Computed values

GaCrSbO₆ (space group P4₂nm, no. 102) by r2SCAN+U => sizes of spin moments (with spin-orbit coupling, Cr) 1.75 μB